Simulation summary

* magnesium monoxide (MgO), Fe_Mg defect, ground-state configuration in each charge state: r²SCAN (remark: not checked against measurements) trap level E_t − E_v (0/+) 2.52 eV, linear pressure coefficient of ε(+1/0) − E_VBM 7 meV/GPa, pressure coefficient of the (+1/0) transition level relative to the conduction band, as depth below the CBM 54 meV/GPa
* indium monoarsenide (InAs), K_i defect: HSE06 + a hydrogenic model with r2SCAN's band mass (remark: a lower state may be missing; spin-orbit coupling matters here, and is left out; this method missed its lab check) trap level E_t − E_v (0/+) 0.43 eV, donor ionization energy (0/+) 0.00 eV
* elemental silicon (Si), Sc_i defect, N↑ − N↓ equivalent to 0 μB at q = +3 and 1 μB at q = +2: HSE trap level E_t − E_v (2+/3+) 0.11 eV, trap depth E_c − E_t (2+/3+) 1.03 eV
* zinc-blende Ge0.5Si0.5 (F-43m), Se_Ge defect: DD-RSH-CAM trap level E_t − E_v (+/2+) 0.35 eV, trap depth E_c − E_t (+/2+) 0.65 eV, trap level E_t − E_v (0/+) 0.69 eV, donor ionization energy (0/+) 0.32 eV
* substitutional In on the Se site in freestanding 2H-MoSe2 monolayer: HSE (remark: such values missed their lab check) trap level E_t − E_v (0/+) 0.52 eV, donor ionization energy (0/+) 1.45 eV, (+1/0) charge transition level relative to the vacuum level -5.20 eV, acceptor ionization energy (-/0) 1.42 eV, trap depth E_c − E_t (-/0) 0.56 eV, (0/-1) charge transition level relative to the vacuum level -4.31 eV
* hexagonal lanthanum sesquioxide, Mn_La defect, N↑ − N↓ equivalent to 2 μB at q = +2 and 3 μB at q = +1: HISS (remark: one charge is never the lowest (negative U); this method missed its lab check) trap level E_t − E_v (+/2+) 1.64 eV, trap depth E_c − E_t (+/2+) 4.26 eV
* vanadium-for-zirconium substitution in an isolated 1T-phase ZrS2 monolayer: HSE (remark: such values missed their lab check) acceptor ionization energy (-/0) 0.76 eV, trap depth E_c − E_t (-/0) 1.29 eV, (0/-1) charge transition level relative to the vacuum level -6.34 eV, trap level E_t − E_v (2-/-) 2.15 eV, trap depth E_c − E_t (2-/-) -0.10 eV, (-1/-2) charge transition level relative to the vacuum level -4.96 eV
* ZnInGaO4 (R3m), Au on Zn's site: G₀W₀@r2SCAN + r2SCAN relaxation energies (remark: spin-orbit coupling matters here, and is left out; less sure for a partly filled d or f shell; the host's gap may be too narrow; not converged with the cell's size; not checked against measurements) trap level E_t − E_v (+/2+) 0.52 eV, trap level E_t − E_v (0/+) 2.24 eV, acceptor ionization energy (-/0) 2.55 eV
* Pt_S in free-standing monolayer 1T-PtS2: HSE (remark: such values missed their lab check) trap level E_t − E_v (0/+) -0.16 eV, donor ionization energy (0/+) 2.85 eV, (+1/0) charge transition level relative to the vacuum level -7.18 eV
* an extra Ga atom in amorphous Si3N4, mean over cells' lowest sites: HSE06 on r2SCAN geometries (remark: not checked against measurements; a learned potential made the glass; the guest binds to a flaw of the glass in some cells; charge or spin leaves the guest in some cells) trap level E_t − E_v (0/+) 2.92 eV
* 4H-carborundum, Ir_i defect, N↑ − N↓ equivalent to 0 μB at q = +3 and 1 μB at q = +2: DD-r2SCAN (remark: one charge is never the lowest (negative U)) trap level E_t − E_v (2+/3+) 1.38 eV, trap depth E_c − E_t (2+/3+) 2.12 eV
* substitutional As on the S site in freestanding 2H-WS2 monolayer: r2SCAN+rVV10 (remark: such values missed their lab check) acceptor ionization energy (-/0) 0.55 eV, trap depth E_c − E_t (-/0) 1.43 eV, (0/-1) charge transition level relative to the vacuum level -5.40 eV
* Cl adatom on a freestanding 2H-MoTe2 monolayer: dielectric-dependent range-separated hybrid r2SCAN (remark: such values missed their lab check) trap level E_t − E_v (0/+) 0.50 eV, donor ionization energy (0/+) 1.40 eV, (+1/0) charge transition level relative to the vacuum level -4.90 eV, acceptor ionization energy (-/0) 0.78 eV, trap depth E_c − E_t (-/0) 1.12 eV, (0/-1) charge transition level relative to the vacuum level -4.62 eV
* HfO2 (Pca21), F on O's site next to F on O's site, in its lowest form at each charge: HSE (remark: the pair may not be bound; not checked against measurements) trap level E_t − E_v (0/2+) 5.21 eV, linear pressure coefficient of ε(+2/0) − E_VBM 2 meV/GPa, pressure coefficient of the (+2/0) transition level relative to the conduction band, as depth below the CBM 7 meV/GPa
* rutile germanium(IV) oxide (P4_2/mnm), N_O defect: DD-RSH-CAM (remark: the host's gap may be too wide; this method missed its lab check) trap level E_t − E_v (0/+) 0.86 eV, donor ionization energy (0/+) 4.38 eV, acceptor ionization energy (-/0) 3.41 eV, trap depth E_c − E_t (-/0) 1.83 eV
* rhombohedral aluminium trifluoride, Ti_i defect: DD-RSH-CAM (remark: a lower state may be missing; the guest may have taken a host atom's site; less sure for a partly filled d or f shell; the carriers may be the host's own; a charge may not be stable; the host's gap may be too wide; this method missed its lab check) trap level E_t − E_v (3+/4+) 4.01 eV, trap depth E_c − E_t (3+/4+) 11.51 eV
* gallium mononitride (GaN), P_Ga defect: DD-RSH-CAM + a hydrogenic model with r2SCAN's band mass trap level E_t − E_v (+/2+) 3.52 eV, trap depth E_c − E_t (+/2+) 0.11 eV, trap level E_t − E_v (0/+) 3.61 eV, donor ionization energy (0/+) 0.03 eV
* HfSiO4 (I41/amd), As on O's site: HSE (remark: an unsure finite-size correction; the host's gap may be too narrow; not checked against measurements) trap level E_t − E_v (3+/5+) 2.66 eV, trap depth E_c − E_t (3+/5+) 4.56 eV
* O-site N dopant in amorphous InGaZnO (In/Ga/Zn = 1/1/2), local environment of the original O: Zn–O 1.94 and 2.00 Å, In–O 2.12 Å, Ga–O 2.14 Å: HSE (remark: a learned potential made the glass; not checked against measurements, and a related check on crystals missed; one site in one model) trap level E_t − E_v (-/+) 1.23 eV
* anatase (titanium(IV) oxide), Re_Ti defect: DD-RSH-CAM (remark: spin-orbit coupling matters here, and is left out; less sure for a partly filled d or f shell) acceptor ionization energy (-/0) 4.39 eV, trap depth E_c − E_t (-/0) 0.27 eV
* ordered Ge0.25Si0.75 (P-4m2), Ni_Si defect, ordered alloy, 4-fold Si-coordinated 1c site, mean host bond length 2.36 Å: r2SCAN with HSE06 band edges (remark: less sure for a partly filled d or f shell; this method missed its lab check) acceptor ionization energy (-/0) 0.52 eV, trap depth E_c − E_t (-/0) 0.40 eV
* ordered In0.125Al0.875N (Cm), B_i defect, alloy with an ordered atomic arrangement: DD-RSH-CAM (remark: a lower state may be missing; this method missed its lab check) trap level E_t − E_v (2+/3+) 2.94 eV, trap depth E_c − E_t (2+/3+) 2.28 eV, trap level E_t − E_v (+/2+) 3.37 eV, trap depth E_c − E_t (+/2+) 1.86 eV, trap level E_t − E_v (0/+) 4.23 eV, donor ionization energy (0/+) 1.00 eV
* germanium (Ge), Fe_Ge defect, N↑ − N↓ equivalent to 5 μB at q = -1 and 4 μB at q = -2: HISS (remark: this method missed its lab check) trap level E_t − E_v (2-/-) 0.45 eV, trap depth E_c − E_t (2-/-) 0.61 eV; vs measured: Ge (Fd-3m): defect level above the valence band = 0.34 eV (for Fe, double acceptor, first ionization level), defect level below the conduction band = 0.27 eV (for Fe, second acceptor level of double acceptor)
* alpha-quartz SiO2 (P3221), interstitial H: HSE (remark: the host's gap may be too narrow) trap level E_t − E_v (-/+) 5.14 eV, trap depth E_c − E_t (-/+) 2.68 eV